Sr2CuGe2Si (Fmmm)
functional: r2SCAN
volume per atom: 23.4 Å³/atom